LiF (100), ligand transfer F* + AlCl(CH3)2 → CH3* + AlFCl(CH3), which hands CH3 to a top Li atom (originally bonded to 5 F), 1.18 nm² cell | r²SCAN+rVV10 | q_Bader(Li, reacting atom) at the TS: 0.91 e | q_Bader(F, reacting atom) at the TS: -0.95 e | q_Bader(Al, reacting atom) at the TS: 2.49 e | q_Bader(C, reacting atom) at the TS: -0.61 e